DFT results

Compound & Space group & Functional & Result \\
\hline
ZrTi$_{2}$Si & I4$_{1}$/amd, No. 141 & r²SCAN & density 5.06 g/cm³; energy above competing phases 18 meV/atom; cohesive energy 5.54 eV/atom; states at Fermi level 0.72 per eV per atom \\
AlMo$_{4}$N$_{5}$ & P6$_{3}$/mmc, No. 194 & r²SCAN & net magnetic moment 0.00 μB/atom \\